First-principles data

With PBEsol, we obtain for HgAl2Te4 [P-42m] a wavenumber of the lowest-lying optical phonon at the Brillouin zone centre (negative if imaginary) of 39.42 cm^-1, a direction-averaged lattice contribution to the thermal conductivity at 300 K of 2.195 W/(m K), a phonon thermal conductivity κ$_{ph}$ in the plane normal to c at 300 K of 2.540 W/(m K), a c-axis κ$_{lat}$ at 300 K of 1.504 W/(m K) and an orientation-averaged phonon thermal conductivity at 300 K for isotopically pure material of 2.225 W/(m K).
With r²SCAN+rVV10, we obtain for FeInB$_{2}$O$_{6}$ [R$\bar{3}$] (remark: not the ground state; doubtful: it includes the strain energy of another functional's geometry) a formation enthalpy of -2.2 eV atom⁻¹.
Calculations on W8Al3B [P422] with PET-OMat-S (machine-learned potential) yield a transverse elastic wave velocity in the polycrystal of 2.702 km/s and an elastic Debye temperature θ$_{D}$ of 366.4 K.
With HSE06, we obtain for Ca$_{4}$Cu$_{4}$As$_{2}$BiSb [Imm2] an average volume per atom of 22 Å³ per atom.
With PBEsol, we obtain for MgLi$_{2}$GeSe$_{3}$S [P1] a wavenumber of the lowest-lying optical phonon at the Brillouin zone centre (negative if imaginary) of 66.47 cm^-1, a relative permittivity ε$_{r}$ (electronic contribution, averaged over directions) of 5.258 and a polarization-averaged long-wavelength refractive index of 2.293.
With PBEsol, we obtain for Lu$_{2}$N [R$\bar{3}$m] a C13 of 39.80 GPa, a C33 of 184.2 GPa, a C44 of 31.66 GPa, an orientationally averaged unscreened plasma frequency of 3.935 eV, a Drude ħω_p (ab-plane component) of 4.483 eV and an intraband plasma frequency ω$_{p}$ (E ∥ c) of 2.502 eV.
With HSE06, we obtain for Pt$_{2}$CdZnMg$_{2}$O$_{8}$ [Imm2] a calculated band-gap energy of 2.7 eV.
Calculations on CaAu2P [Cm] with HSE06 (remark: without LO-TO splitting) yield a top zone-centre optical mode of 344 cm^-1.
Calculations on Cd$_{3}$ZnSeTe$_{3}$ [Pmm2] with LDA yield an average volume per atom of 30 Å³ per atom.
With PBEsol, we obtain for InIrZrMg [F$\bar{4}$3m] (uniaxially strained by -3% along [110]) a strain energy of 6.490 meV/atom and a uniaxial stress (tension positive) of -3.795 GPa.
With r2SCAN, we obtain for AlInCu$_{2}$OSe$_{3}$ [P1] (remark: without LO-TO splitting) a top zone-centre optical mode of 670 cm^-1.
Calculations on SnTiHfO$_{6}$ [P312] with revTPSS yield a directional harmonic mean hole mass ⟨1/m$_{h}$*⟩⁻¹ of 1.162 m_0.
With HSE06, we obtain for Ga$_{3}$BN$_{3}$As [P3m1] a formation enthalpy of -0.4 eV atom⁻¹.
Calculations on Zn$_{2}$Ca$_{2}$Eu [Cmmm] with PBEsol yield a spin polarisation near the Fermi level of 13.52 % and a largest on-site spin moment of 6.966 Bohr magnetons.
Calculations on NiAgCu3 [Imm2] (+3% biaxial strain in the (001) plane, other dimensions held) with EAM (force field) yield a wavenumber of the lowest-lying optical phonon at the Brillouin zone centre (negative if imaginary) of 79.14 cm^-1.
In the lab, Ga2S3 (α) shows a density of 3.65 g/cm³. With r2SCAN, we obtain for gallium sesquisulfide [R$\bar{3}$c] a ρ of 4.303 g/cm³, a ⟨d$_{NN}$⟩ of 2.390 Å, a lattice parameter a of 6.147 Å, a lattice parameter c of 16.67 Å and an average of the 4 shortest interatomic distances from the S site of 2.467 Å.
With r2SCAN, we obtain for SnRh$_{6}$Sb [Fm$\bar{3}$m] a formation enthalpy of -0.3 eV atom⁻¹.
With HISS, we obtain for AlAgTi [P6$_{3}$/mmc] a wavenumber of the lowest-lying optical phonon at the Brillouin zone centre (negative if imaginary) of 88.28 cm^-1.
Calculations on AuRb$_{4}$Br$_{3}$ [Cmmm] with LDA (VWN) (remark: doubtful) yield a directional harmonic mean hole mass ⟨1/m$_{h}$*⟩⁻¹ of 3.342 m_0.
With HSE06, we obtain for bismuth antimonate [I4$_{1}$/a] (cell parameters taken from BiVO$_{4}$) a wavenumber of the lowest-lying optical phonon at the Brillouin zone centre (negative if imaginary) of 53.59 cm^-1.
With SevenNet-l3i5 (machine-learned potential), we obtain for Ni$_{2}$ZrTi [Amm2] a formation enthalpy of -0.4 eV atom⁻¹.
Calculations on TiNH [F$\bar{4}$3m] with LDA yield a formation enthalpy of -1.1 eV atom⁻¹.
Calculations on Mg$_{6}$TeS$_{5}$ [Pm] with r2SCAN yield a CBM effective mass of 0.27 m_0.
Calculations on Au$_{3}$Ir [I4/mmm] (cell parameters taken from IrPt$_{3}$) with r2SCAN yield an electronic density of states near the Fermi level (within about 0.2 eV) of 0.894 states/eV per atom, an average v$_{F}$ of 3.322 10⁵ m/s, an orientationally averaged unscreened plasma frequency of 5.222 eV, a Drude ħω_p (ab-plane component) of 5.566 eV, an intraband plasma frequency ω$_{p}$ (E ∥ c) of 4.455 eV and a ρ × λ (directional average) of 9.570 10⁻¹⁶ Ω m².